TiN (space group R3m) by r2SCAN -> Ti 3d projected DOS at the Fermi level (states/eV per Ti atom) 0.31, N 2p projected DOS at the Fermi level (states/eV per N atom) 0.030